DFT results

Calculations on ordered MnSe₀.₇₅S₀.₂₅ (space group R3m, rhombohedral) with PBE yield a magnetic moment per atom of 1.25 Bohr magnetons per atom.

With r²SCAN+rVV10, we obtain for RaTcI₆ (radium technetium iodide) (space group R3̄m, rhombohedral) a magnetic moment per atom of 0.00 Bohr magnetons per atom.